Simulation summary

At the r²SCAN level, an O vacancy in amorphous InGaZnO4 (cooled at 270 K/ps) (168-atom sample no. 8, Fermi level at the conduction band minimum, against ½O2) (remark: a learned potential made the glass; not checked against measurements) shows a formation energy at the most stable site in charge state 0 of 2.45 eV.
According to r²SCAN ΔSCF on r²SCAN+rVV10 geometries, a C atom (in C6H16MoN3; bonded to N and 3 C) of the adsorbed product of the step O-Mo(NtBu)2(NMe2)* → O-Mo(NtBu)(NMe2)(NH)* + Me2C=CH2 (earlier: Mo(NtBu)2(NMe2)2 binds at O-H and loses NMe2 as HNMe2) on (101)-oriented α-cristobalite SiO₂ with a single-silanol surface concentration of 4.9 × 10¹⁴ cm⁻² (coverage = 0.61/nm2) (remark: not checked against measurements; the product may have lower forms) has a core-level C 1s binding-energy shift (relative to C bonded to N and 3 C in gaseous Mo(NtBu)2(NMe2)2) of 0.63 eV, an initial-state part of the C 1s shift (relative to C bonded to N and 3 C in gaseous Mo(NtBu)2(NMe2)2) of 1.01 eV and a final-state (screening) part of the C 1s shift (relative to C bonded to N and 3 C in gaseous Mo(NtBu)2(NMe2)2) of -0.38 eV.